MoSi5C6 [#156] was studied in PBEsol (remark: without LO-TO splitting), where its maximum zone-center phonon frequency (no LO-TO splitting) equals 884 cm⁻¹. NaPS2 [#160] was studied in PBEsol (remark: without LO-TO splitting), where its maximum zone-center phonon frequency (no LO-TO splitting) equals 383 cm⁻¹.